DFT results

Crystal, Space group, Method, N(E) within ~0.2 eV of EF [states/eV per atom]
Mg₂NiAu₃, R3̄m, HSE06 hybrid DFT, 0.308